Simulation summary

[DFT (PBEsol)] the Σ17 (410)[001] symmetric tilt grain boundary in rutile TiO2 (remark: from thin grains and few k-points, so it can be tenths of an eV off; the two grains' band edges are offset, which narrows the gap; may depend on the cell's size): theoretical energy gap E_g = 1.53 eV